Calculated properties

We ran r2SCAN-L on the Vac<sub>Ti</sub> (q = 0) defect (site 2 of 2) in Ta<sub>2</sub>Ti<sub>3</sub>C<sub>5</sub> [R-3m, no. 166] (40-atom cell) and found that its density of states N(E) averaged over approximately E<sub>F</sub> ± 0.4 eV is 0.260 states/eV per atom.